Computed values

SrGe2F11 in Ima2, #46 by HSE06 hybrid DFT -> calculated band gap 2.74 eV
Pa7Te in Fm-3m by r2SCAN meta-GGA -> calculated band gap 0.00 eV
HfZr2Ru5Si2 in P4/mbm, #127 by r2SCAN meta-GGA -> calculated band gap 0.00 eV
C8H10N6O2 in P21/c, #14 by HSE06 hybrid DFT -> calculated band gap 3.67 eV
SrSn2Bi2 in P21/m, #11 by HSE06 hybrid DFT -> calculated band gap 0.00 eV
C10H8O6Pb in C2/c, #15 by r²SCAN+rVV10 -> calculated band gap 4.25 eV
BiCo2F9 in C2, #5 by r²SCAN+U -> calculated band gap 2.01 eV
neptunium trioxide in I4/mcm, #140 by HSE06 hybrid DFT -> calculated band gap 3.36 eV
K5AmO5 in C2/m, #12 by HSE06 hybrid DFT -> calculated band gap 2.63 eV
ordered Hg0.25Cd0.75Te in P-43m, #215 by GW (G0W0 from r²SCAN) -> calculated band gap 1.23 eV; vs experiment: Hg0.25Cd0.75Te (alloy, F-43m): optical gap = 1.03 eV (film, electrodeposited, annealed at 300 C, optical absorption)
Rb2ZnNp2S6 in C2/m, #12 by HSE06 hybrid DFT -> calculated band gap 2.46 eV
RbCaAsO4 in Cmcm, #63 by HSE06 hybrid DFT -> calculated band gap 5.56 eV
BaLa2In2O7 in P42/mnm by HSE06 hybrid DFT -> calculated band gap 4.09 eV
Rb2B4O5(OH)4·H2O in P-1, #2 by HSE06 hybrid DFT -> calculated band gap 6.95 eV
RbNiRuBr6 in P312 by HSE06 hybrid DFT -> calculated band gap 1.95 eV
CaLaRhGe2 in C2/m, #12 by HSE06 hybrid DFT -> calculated band gap 0.00 eV
PdSnTe in Pbca, #61 by r2SCAN meta-GGA -> calculated band gap 0.00 eV
Mg2PH in R-3m, #166 by HSE06 hybrid DFT -> calculated band gap 2.68 eV
AgBOF2 in P21/c by HSE06 hybrid DFT -> calculated band gap 4.22 eV
Ca6Fe7V3O24 in I-43d, #220 by r²SCAN+U -> calculated band gap 2.63 eV
ordered IrGe0.5Si0.5 in Pmn21, #31 by r2SCAN meta-GGA -> calculated band gap 0.00 eV
C11H15NO in P-1 by HSE06 hybrid DFT -> calculated band gap 5.02 eV
tolovkite (IrSbS) in P213, #198 by GW (G0W0 from r²SCAN) -> calculated band gap 2.04 eV
ZnMnAl4Se8 in P-4, #81 by HSE06 hybrid DFT -> calculated band gap 3.32 eV